Computed values

According to DFT (r2SCAN), Ag5Au3S4 in P1 has an electron mass (at 3° from [1−1−1]) of 0.23 m_e, an electron mass (at 28° from the normal to the bc plane) of 0.45 m_e and an electron mass (at 20° from [110]) of 0.76 m_e. According to DFT (r2SCAN), RbGdW2O8 in C2/c has an electron mass (at 18° from a) of 2.4 m_e, an electron mass (at 18° from the normal to the ab plane) of 3.4 m_e and an electron mass (along b) of 28 m_e. According to r2SCAN+rVV10, C4H11N2O6P in P21 has an electron mass (along b) of 1.9 m_e and an electron mass (at 5° from the normal to the ab plane) of 12 m_e. At the DFT (r2SCAN) level, K2H(BH4) in Imm2 shows an electron mass (along c) of 0.70 m_e, an electron mass (along b) of 1.1 m_e and an electron mass (along a) of 1.3 m_e. At the r2SCAN+U level, AcCo2PaO6 in R-3 shows an electron mass (in the ab plane) of 4.8 m_e and an electron mass (along c) of 5.4 m_e. At the r2SCAN+U level, MgVP2O7 in P-1 shows an electron mass (at 17° from the normal to the ab plane) of 0.47 m_e, an electron mass (at 5° from b) of 0.50 m_e and an electron mass (at 18° from a) of 0.58 m_e. According to r2SCAN+rVV10, BaMgSbF in P4/nmm has an electron mass (in the ab plane) of 0.32 m_e and an electron mass (along c) of 0.72 m_e. According to DFT (r2SCAN), CaSnGeO5 in C2/c has an electron mass (at 4° from c) of 0.35 m_e, an electron mass (along b) of 0.37 m_e and an electron mass (at 4° from the normal to the bc plane) of 0.38 m_e. According to r2SCAN+rVV10, KCuPaTe3 in Cmcm has an electron mass (along a) of 4.3 m_e, an electron mass (along b) of 5.9 m_e and an electron mass (along c) of 9.4 m_e. According to DFT (r2SCAN), CaCuP4O12 in C2/c has an electron mass (along c) of 19 m_e and an electron mass (along b) of 32 m_e. According to DFT (r2SCAN), Ra2SrPoO6 in R-3 has an electron mass (in the ab plane) of 0.51 m_e and an electron mass (along c) of 0.50 m_e. According to DFT (r2SCAN), K2MgZnF6 in P4/mmm has an electron mass (in the ab plane) of 0.57 m_e and an electron mass (along c) of 0.53 m_e.